Simulation summary

Ti2Sb (space group Pnma) was studied in r2SCAN meta-GGA, where its Fermi-level density of states equals 0.74 per eV per atom.

the Hf-Cu-Zn compound HfCu2Zn2 (space group Pmmn) was studied in r2SCAN meta-GGA, where its Fermi-level density of states equals 0.40 per eV per atom.

Within r2SCAN meta-GGA, the sodium nickel uranium sulfide NaNiUS4 (space group P21/m) is found to have a Fermi-level density of states of 0.40 per eV per atom.

Pd7Pt (space group Fm-3m) was studied in r2SCAN meta-GGA, where its Fermi-level density of states equals 1.51 per eV per atom.

TiTa2Al2 (space group P4/mbm) was studied in r2SCAN meta-GGA, where its Fermi-level density of states equals 0.55 per eV per atom.

the Ce-Ru-In compound CeRuIn (space group C2/m) was studied in r2SCAN meta-GGA, where its Fermi-level density of states equals 0.67 per eV per atom.

the Mn-Pt-Cu compound Mn2Pt4Cu3 (space group C2/m) was studied in r2SCAN meta-GGA, where its Fermi-level density of states equals 0.34 per eV per atom.

the Er-Mg compound Er2Mg (space group I4/mmm) was studied in r2SCAN meta-GGA, where its Fermi-level density of states equals 0.71 per eV per atom.

Within r2SCAN meta-GGA, the barium palladium antimonide BaPd5Sb2 (space group Immm) is found to have a Fermi-level density of states of 0.47 per eV per atom.

Within r2SCAN meta-GGA, the Ba-Ca compound Ba2Ca (space group Pnma) is found to have a Fermi-level density of states of 0.98 per eV per atom.

Within r2SCAN meta-GGA, the La-Ru-Ag compound La2RuAg (space group Fm-3m) is found to have a Fermi-level density of states of 0.68 per eV per atom.

Within r2SCAN meta-GGA, the Fe-Co-Ni compound Fe2CoNi8 (space group C2/m) is found to have a Fermi-level density of states of 0.80 per eV per atom.

the Fe-Pd-Al compound Fe3Pd12Al (space group P4/mmm) was studied in r2SCAN meta-GGA, where its Fermi-level density of states equals 0.49 per eV per atom.

Within r2SCAN meta-GGA, the La-Zn-In compound La5ZnIn4 (space group P4/mmm) is found to have a Fermi-level density of states of 0.61 per eV per atom.

the Ta-Rh-Pt compound TaRh6Pt2 (space group C2/m) was studied in r2SCAN meta-GGA, where its Fermi-level density of states equals 1.02 per eV per atom.

Within r2SCAN meta-GGA, the Sr-Pd-Au-Sn compound Sr2Pd4AuSn3 (space group P-4m2) is found to have a Fermi-level density of states of 0.45 per eV per atom.